Simulation summary

## ZrPdGe in Pnma, no. 62, aluminum-for-germanium substitution, 1 in 8
DFT (r2SCAN) results
substitution energy: 0.62 eV